First-principles data

[PBEsol] In6GaSb7 (space group R3m): mean atomic volume = 34 Å³ per atom
[HSE06] BeZnS₂ (space group P-4m2, no. 115), uniaxial strain ε = +1.5% along [001]: theoretical bandgap = 4.1 eV
[r2SCAN] PbMgC2O6 (space group R-3), on the lattice of BaMgC2O6: lowest Γ-point phonon frequency excluding acoustic modes (imaginary reported as negative) = 74.70 cm⁻¹
[GAM] MgHfAu4Zn2 (space group P4/mmm): theoretical bandgap = 0.0 eV
[r2SCAN] Ga₄AlSbAs₄ (space group R3m, no. 160): theoretical bandgap = 0.3 eV
[PET-OMAD-S+D3(BJ) (machine-learned potential)] GaAlSb₂S₆ (space group R3m, no. 160): E_form = -0.6 eV atom⁻¹
[SevenNet-l3i5 (machine-learned potential)] Sc₄Zr (space group I4/m, no. 87): E_form = 0.0 eV atom⁻¹
[HSE06] MgZr2Rh (space group P4mm), +0.5% uniaxial strain along [110]: lowest Γ-point phonon frequency excluding acoustic modes (imaginary reported as negative) = 126.5 cm⁻¹